[HSE06 hybrid DFT] YI₃, two-dimensional crystal: electron affinity (EA) = 3.48 eV
[HSE12s] Mn₂Ge in P6₃/mmc, gallium at the germanium position, 1 of 12 replaced: mean density of states in a window of roughly ±0.4 eV centred on E_F = 0.398 states/eV per atom, spin polarisation in the vicinity of the Fermi level = -49.78 %, cell spin magnetic moment = 84.04 μ_B, maximum local spin moment = 3.751 μ_B
[HSE06 hybrid DFT] LaPd4AlIn in I-4m2: mean density of states in a window of roughly ±0.4 eV centred on E_F = 0.345 states/eV per atom
[GGA-PBEsol] Au4Cu in I4/mmm, Pd substituting for Au (next to 8 Au and 4 Cu), 1 in 20: substitution energy E_sub = -0.36 eV
[GGA-PBEsol] Bi₇Sb in R3m: average volume per atom = 34.1 Å3/atom
[r2SCAN+D3(BJ)] ZrSSe in P3m1, As substituting for Se (site 4 of 4), 8.33% As: calculated highest occupied to lowest unoccupied eigenvalue gap = 0.000 eV
[SevenNet-l3i5 (machine-learned potential)] La6Ir2CoAu in R3, Pt substituting for Ir (next to 1 Co and 6 La), 1 in 6: substitution energy E_sub = -0.76 eV
[HSE06 hybrid DFT] Y₂RhGa₃, film, in (101̄0) orientation,, roughly 14 angstroms thick, using the ordered phase's crystallographic axes, outermost gallium atoms replaced by aluminum: mean density of states in a window of roughly ±0.2 eV centred on E_F = 0.345 states/eV per atom
[HSE06 hybrid DFT] GdScGe in I4/mmm, (100) slab, 4.2 Å thick film: workfunction = 3.08 eV
[vdW-DF-cx] ScZr4Cu in P4/mmm: mean density of states in a window of roughly ±0.2 eV centred on E_F = 1.213 states/eV per atom
[HISS] YScAs in P4/nmm, (101) slab, 3.6 Å thick film: workfunction = 3.44 eV
[GGA-PBEsol] TiNi4P2 in P42/mnm: mean density of states in a window of roughly ±0.4 eV centred on E_F = 0.756 states/eV per atom, G_VRH = 82.20 GPa, VRH-averaged elastic modulus E = 218.9 GPa, elastic stiffness c11 = 305.8 GPa, elastic stiffness c12 = 157.8 GPa, elastic stiffness c13 = 179.2 GPa
[r2SCAN meta-GGA] Sc4LiAg3Se8 in I-4 (remark: doubtful): CBM effective mass = 0.83 m_e
[r2SCANh] AgFeI₄ in I4̄, selenium at the iodine position, with 12.5% selenium (remark: not the ground state): cell spin magnetic moment = 9 μ_B, maximum local spin moment = 3.755 μ_B
[r2SCAN meta-GGA] Au₁₄AgAl in P4/mmm, neutral silver-on-gold antisite defect (site 4 of 5), 32-atom supercell, elemental reference states: formation enthalpy = -0.06 eV
[HSEsol] Au₃Al₂ in Pnma, (100) slab, 11.9 Å thick film: workfunction = 4.45 eV
[r2SCAN meta-GGA] ScBiO₄ in Cmmm, cadmium at the scandium position, 1 of 4 replaced: cell spin magnetic moment = 0.997 μ_B, maximum local spin moment = 0.136 μ_B
[HISS] In₄GaAs₂Sb₃ in Imm2, (100) slab, 8.9 Å thick film: VBM depth below vacuum = 5.18 eV
[DFT-LDA] NbBSe in R3̄m, neutral selenium vacancy, 24-atom supercell, elemental reference states (remark: doubtful: it includes the strain energy of another functional's geometry): formation enthalpy = 2.60 eV
[HSE12] La2ZnVO6 in R-3, (11-20) surface, 5.6 Å film (remark: doubtful: this k-mesh is coarse for a metal): electron affinity (EA) = 1.87 eV
[MEAM (force field)] FePt₂ in P6₃/mmc: average volume per atom = 14.0 Å3/atom
[GGA-PBEsol] Fe₂NiAl₃ in P4/mmm, lead at the aluminum position (next to 6 Al and 8 Fe), 1 of 12 replaced: lattice constant a = 2.891 Å, lattice parameter c = 8.549 Å, average distance from the dopant site to its 14 nearest neighbors = 2.700 Å, volume change per atom = 3.274 %
[TASK] cotunnite (PbCl₂) in Pnma, gallium at the lead position, 1 of 8 replaced: calculated highest occupied to lowest unoccupied eigenvalue gap = 2.181 eV
[DFT-LDA] ThSi2-type YSi2 in I41/amd: mean density of states in a window of roughly ±0.4 eV centred on E_F = 0.449 states/eV per atom